Calculations on a 2D form of trigonal MoSSe [P3m1] (3L) with rVV10 (remark: doubtful) yield an ionization energy of 4.8 eV.
Calculations on a thin film exposing the (111) face of CaF2 (thickness ~13 Å, Br replacing the outermost F atoms) with HSE06@PBE yield an ionization energy of 8.3 eV.
Calculations on the (11-20) surface of Mg2AsI [R3m] (6.6 Å film) with PBE+D3(BJ) yield an ionization energy of 5.0 eV.
Calculations on the (11-20) surface of MgCdZnO3 [P3m1] (8.4 Å film) with PBE yield an ionization energy of 5.5 eV.
Calculations on the (11-20) face of WZ InAs (6.4 Å thick film) with LDA yield an ionization energy of 5.4 eV. When InAs (F-43m) is measured, the ionisation energy is 5.3 eV (photoemission threshold).
With PW91, we obtain for the (0001) face of alpha-quartz SiO2 [P3121] (9.2 Å thick film) an ionization energy of 8.2 eV. Experimentally, SiO2 (amorphous) has an ionisation energy of 9.4 eV.
With HSE06, we obtain for the (100) face of orthorhombic HfTiO4 [Pmn21] (5.8 Å thick film) an ionization energy of 8.7 eV.
With PBE, we obtain for the (11-20) face of rhombohedral In3Al2PAs4 [R3m] (6.3 Å thick film) an ionization energy of 5.2 eV.
Calculations on the (110) face of tetragonal AgInSe2 (4.4 Å thick film) with PBE+D3(BJ) yield an ionization energy of 5.9 eV.
With HSE06@PBE, we obtain for the (010) surface of HfZrO4 [Pc] (10.0 Å film) an ionization energy of 8.2 eV.
With r²SCAN, we obtain for the (010) face of monoclinic Al5InAs6 [Cm] (6.1 Å thick film) an ionization energy of 5.6 eV.
Calculations on the (10-10) surface of B6N3As2P [P31m] (8.9 Å film) with PBE yield an ionization energy of 4.5 eV.
Calculations on the (100) face of tetragonal HfZrSe4 [I-4m2] (10.5 Å thick film) with PBE yield an ionization energy of 5.7 eV.
Calculations on the (110) face of zinc-blende SiGe (hydrogen-terminated film, 7.9 Å thick) with LDA yield an ionization energy of 4.7 eV.
Calculations on a 2D form of orthorhombic Sb2AsClBr2 [Pmn21] (2L) with HSE06@PBE (remark: doubtful: the cells may differ in a second way, such as a distortion that only some of them made, so their differences needn't come from the stated change) yield an ionization energy of 5.8 eV.
Calculations on the (110) face of tetragonal BeZnO2 [I-42d] (9.0 Å thick film) with PBEsol yield an ionization energy of 6.4 eV.